First-principles data

According to r2SCAN, monoclinic N4Ti2VZr (C2/m, #12) has a mean distance from the V site to its 6 nearest neighbours of 2.177 Å.
At the rev-vdW-DF2 level, tetragonal CdMg2O4Pb (P4mm, #99) (remark: doubtful: the gap is so narrow that the bands may be inverted) shows a mean electron mass of 0.29 m_e.
At the PBEsol level, CdZnMo2O8 (P2) (+1.6% biaxial strain in the (100) plane, other dimensions held) shows an energy relative to the unstrained cell of 3.762 meV/atom and a mean in-plane stress, positive in tension of 4.185 GPa.
At the PBEsol level, TiW (Pm-3m) (+2.4% uniaxial strain along [111], other dimensions held) shows a lowest optical phonon at the zone centre (negative if imaginary) of 234.9 cm⁻¹.
At the RPBE level, trigonal LaO6Sc2Y (P-3m1, #164) shows a computed smallest direct gap of 3.316 eV.
According to HSE06, tetragonal O6PbSrTiZr (P4mm, #99) (-1.5% uniaxial deformation along [001]) has a computed smallest direct gap of 3.769 eV.
According to PET-OMAD-S (machine-learned potential), trigonal CGeHfSi (P3m1, #156) has a volume of 18 Å³/atom.
At the GFN1-xTB (tight binding) level, orthorhombic As5In8P3 (Amm2, #38) (Amm2 site ordering, fraction of unlike pairs = 54%) shows an energy relative to the Amm2 order with 42% unlike pairs of -3.357 meV/atom.
According to PBEsol, a sheet of ZrTaS2Te2 has a work function of 4.7 eV.
At the PET-OMAD-S (machine-learned potential) level, chalcopyrite GaInP2 (+1.5% biaxial strain parallel to (001)) shows a volume of 23 Å³/atom.
At the WC level, orthorhombic HfO4W (Pmn21, #31) (-1.2% biaxial strain parallel to (001)) shows a volume of 12 Å³/atom.
According to mBJ, Mg2ZnO3 (Pmmm) (at 1.5 GPa) has a computed band gap of 4.3 eV.